First-principles data

formula & system & method & remark & result \\
\hline
dmap adsorbed on Al-terminated θ-CuAl2(001) precovered with 2.7 dmap per nm² & 1.83 nm² cell, dmap: 1-dimethylamino-2-propoxide & RPBE//rev-vdW-DF2 & the same calculation in rev-vdW-DF2 missed its lab check on clean surfaces; the surface itself rearranges; the layer rearranges into a higher form than its reference, and a lower one may exist; the search may have missed a lower arrangement of the layer; the clean surface's cell may differ in width & change in adsorption energy relative to the clean surface (positive = weaker binding) 2.57 eV \\
gas-phase dissociative ionization e⁻ + TiF4(PMe3) → TiF4 + PMe3⁺ + 2 e⁻ & - & r²SCAN-D4//ωB97X-D3(BJ) & not checked against measurements & thermochemical reaction threshold ΔE(0 K) 8.21 eV \\